| crystal | space group | case | functional | remark | result | measured |
|---|---|---|---|---|---|---|
| Nb2Li16N8O | R-3 | neutral lithium-site vacancy (next to 6 Li and 4 N), 27-atom cell, from the pure elements | PET-OMat-S (machine-learned potential) | - | energy of formation 2.29 eV | - |
| GaInPSb | R3m | - | PBE | - | a-axis length 4.286 Å; c-axis length 21.43 Å; ρ 4.929 g/cm³; mean NN distance 2.594 Å; minimum atomic pair distance r_min 2.558 Å | - |
| Ti2N2ClBr | R3m | ultrathin sheet, 3 layers | PBE+D3(BJ) | doubtful | ionization potential 5.18 eV | - |
| AlGa3As2P2 | P1 | lead atom occupying a gallium lattice site (site 3 of 3), 1 in 12 | r2SCAN | - | substitution energy E_sub 2.24 eV | - |
| Hf3C2N | I4/mmm | (001) surface, 13.7 Å film | PBE | doubtful: it includes the strain energy of another functional's geometry | E_surf 1.79 J m-2 | - |
| intermetallic LaAu | Pm-3m | (110) slab, 15.8 Å film | RPBE | - | E_vac − EF 2.62 eV | - |
| ordered Si0.5Sn0.5 | Imm2 | (010) slab, 4.2 Å film, hydrogen-capped | PBE+D3 | - | ionization potential 4.24 eV | - |
| PtCu2 | P21/m | (010) surface, 5.4 Å film | PET-OMAD-S (machine-learned potential) | - | E_surf 2.07 J m-2 | - |
| Ba2KAsBr2 | Amm2 | calcium atom occupying a barium lattice site, 1 in 8 | PBEsol | doubtful: it includes the strain energy of another functional's geometry | substitution energy E_sub 0.32 eV | - |
| Bi2Te2Se | R-3m | sheet, 3 layers | PBE0@PBE | - | calculated band gap 1.01 eV | Bi2Te2Se (R-3m): band gap 0.3 eV (n-type) |
| Si2GeN4 | P2_1/m | (010) slab, 5.9 Å film | HSE06@PBE | - | calculated minimum direct band gap 2.958 eV | - |
| PtSnS | P213 | (001) surface, 12.2 Å film | HSE06 | - | ionization potential 4.76 eV | - |
| GeSi11 | P3m1 | - | LDA | - | calculated largest energy gap near the Fermi level 0.238 eV; calculated occupied-unoccupied gap 0.238 eV | - |
| MgPb3I8 (magnesium lead iodide) | P2/m | ultrathin sheet, 2 layers | PET-OMat-S+D3(BJ) (machine-learned potential) | - | energy of cleavage 0.20 J m-2 | - |
| Pb2ZrTiO6 | Amm2 | (010) surface, 4.0 Å film | BLYP | - | ionization potential 4.51 eV | - |
| S | P3_221 | - | PBE+D3(BJ) | doubtful | a-axis length 4.270 Å | - |
| tistarite (Ti2O3) | - | (0001) slab, 9.3 Å film | PBE | - | E_vac − EF 2.98 eV | Ti2O3 (R-3c): work function 3.9 eV (single crystal, (10-12) face, UHV cleaved) |
| ZrSnS4 (zirconium tin sulfide) | Imma | (110) slab, 7.6 Å film | LDA | - | mean NN distance 2.433 Å; slab thickness between the outermost nuclei 5.910 Å; minimum atomic pair distance r_min 2.392 Å | - |
| Pb2AlGa3O8 (lead aluminum gallium oxide) | P1 | - | PBEsol | doubtful | hole eff. mass (directional harmonic avg.) 1.465 m₀ | - |
| BiSnSbTe4 | R3m | - | PBE+rVV10L | doubtful: the gap is so narrow that the bands may be inverted | hole eff. mass (directional harmonic avg.) 0.073 m₀ | - |
| La | I4/mmm | substitutional strontium, 1 in 36 | PBEsol | - | density of states within about 0.4 eV of the Fermi energy 1.571 states/eV per atom | - |
| BiSbS3 | - | ultrathin sheet | RPBE | - | electron affinity (EA) 4.95 eV | - |
| Zr3Se2S4 | P-1 | ultrathin sheet, 1 layer | HSE06@PBE | - | calculated minimum direct band gap 2.521 eV | - |
| Zn2PI | R3m | (11-20) slab, 4.0 Å film | HSE06@PBE | - | calculated band gap 3.51 eV | - |